crystal, case, method, remark, result
a free-standing (111) film of 2 cation layers cut from polar orthorhombic (Pca21) Hf0.5Zr0.5O2, "polar axis c, Hf and Zr in alternate planes, with 4 × (O replaced by 2 F) on each face per 45 Å² cell", r2SCAN+rVV10, not checked against measurements; it may have no barrier to the lower form; only metastable; the k-mesh can miss a band edge, "electron affinity (from the bulk band edge, polarization's positive face) 5.18 eV; electron affinity (from the bulk band edge, polarization's negative face) 5.61 eV"
a free-standing (111) film of 5 cation layers cut from polar orthorhombic (Pca21) HfO2, "polar axis c, in-plane lattice relaxed, with areas as cut, with 1 × (OH⁻ added on the positive face and H⁺ added on the negative face) per 45 Å² cell", r2SCAN+rVV10, not checked against measurements; sensitive to the arrangement of H; the k-mesh can miss a band edge, "electron affinity (from the bulk band edge, polarization's positive face) 1.65 eV; electron affinity (from the bulk band edge, polarization's negative face) 1.61 eV"
"free-standing ZrO2 slab (parent phase: monoclinic P21/c, orientation: (110), cation layers: 8)", with 1 H2O taken up on each face per 39 Å² cell, r2SCAN+rVV10, not checked against measurements; sensitive to the arrangement of H; the k-mesh can miss a band edge, "electron affinity (from the bulk band edge, mean of both faces) 2.73 eV"